CuCo (space group R-3m) was studied in DFT-PBE, where its average volume per atom equals 11.5 Å³ per atom.